When In4N3As [Amm2] (under biaxial strain of +1% in the (010) plane) is calculated with DFT-PBE, the longest As–X distance (X = first-shell neighbor) is 2.539 Å and the lattice strain perpendicular to the (010) planes is -0.792 %.
We ran DFT-PBEsol on MnAs [Pnma] (-1.5% biaxial strain in the (001) plane) and found that its longest As–X distance (X = first-shell neighbor) is 2.535 Å and its lattice strain perpendicular to the (001) planes is 1.298 %.
When In3PAsSb [Imm2] (under biaxial strain of +0.75% in the (001) plane) is calculated with DFT-PBE, the longest As–X distance (X = first-shell neighbor) is 2.691 Å and the lattice strain perpendicular to the (001) planes is -0.798 %.
We ran DFT (LDA) on Ga4Al3As7 [Cm] (under biaxial strain of +2.4% in the (100) plane) and found that its longest As–X distance (X = first-shell neighbor) is 2.485 Å and its lattice strain perpendicular to the (100) planes is -1.276 %.